Computed values

- TiC (titanium carbide) (Fm-3m), He(i) center, He occupying the site of a dislodged C atom, at 1 bar He partial pressure, if no compound precipitates: DFT-r2SCAN (remark: not checked against measurements) log10 of the solubility in He atoms per host atom (100 °C) -71.7, log10 of the solubility in He atoms per host atom (400 °C) -41.9, log10 of the solubility in He atoms per host atom (800 °C) -28.0
- HfN (hafnium nitride) (Fm-3m), He(i) center, at 1 bar He, assuming no compound formation: PBEsol on rescaled r2SCAN geometries (remark: not checked against measurements) log10 of the solubility in He atoms per host atom (100 °C) -65.5, log10 of the solubility in He atoms per host atom (400 °C) -39.3, log10 of the solubility in He atoms per host atom (800 °C) -27.1